Simulation summary

Compound, System, Theory, Remark, Percentage change from bulk in the separation of cation layers 7 and 8 (labelled from the surface whose vacuum level is higher) [%]
"m-Hf0.5Zr0.5O2 (011) slab in vacuum (P21/c, 8 cation layers)", "ordered in alternate Hf and Zr planes, surface peroxide formed by adding 3 O per face to a 38 Å² cell", r²SCAN+rVV10, not checked against measurements, -3.4